Computed values

r2SCAN meta-GGA run on molybdenum diboride in P6/mmm, at the lattice parameters of VB2 finished: mean distance to the closest neighbouring atom = 1.914 Å, average distance from the Mo site to its 12 nearest neighbors = 2.292 Å
r2SCAN meta-GGA run on Si3As3N in P63/m, under biaxial strain of +3% in the (0001) plane, other dimensions fixed finished: mean distance to the closest neighbouring atom = 2.039 Å, smallest first-neighbour distance of arsenic = 2.395 Å, first-shell As bond distance (max.) = 2.452 Å